DFT results

amorphous HfO2/amorphous Al2O3 heterostructure, O vacancy (charge 0; 0.5 Å into the amorphous Al2O3 from the interface; nearest its centre are Al at 1.6 Å, Hf at 1.8 Å and O at 2.2 Å) in a stack
functional: PBEsol on HSE06 geometries
remark: atoms' shifts narrowly missed their lab check; one small model of the interface
defect-induced initial-state ΔEB(Al 2p) for one atom at a distance of 1.6 Å from the defect center: -0.58 eV
defect-induced initial-state ΔEB(Hf 4f) for one atom at a distance of 1.8 Å from the defect center: -0.17 eV
defect-induced initial-state ΔEB(O 1s) for one atom at a distance of 2.2 Å from the defect center: 0.01 eV
defect-induced initial-state ΔEB(Al 2p) for one atom at a distance of 2.4 Å from the defect center: -0.42 eV
initial-state O 1s core-electron binding energy shift (ΔCEBE) induced by the defect on one atom lying 2.7 Å from its centre, the lower in value of 2 classes at that radius: -0.11 eV
initial-state contribution to the defect-induced O 1s binding-energy shift ΔEB of an individual atom 2.7 Å from the defect center (algebraically higher of 2 distinct shifts at that distance): 0.18 eV